{"formula": "Al₃Ru₂", "sg": "I4/mmm", "case": "suspended 1.34 nm diameter [100]-oriented nanowire, 32 atoms per repeat, as Al19Ru13, in a competing spin state with moments of up to 0.25 μB that sum to 0.54 μB", "xc": "DFT (r2SCAN)", "remark": "magnetic here, unlike the bulk, perhaps spuriously; its moments gain little, and may vanish with more k-points", "total energy per 32-atom cell referenced to the spin configuration whose moments reach 0.25 μB and add up to 0.02 μB [eV]": 0.00}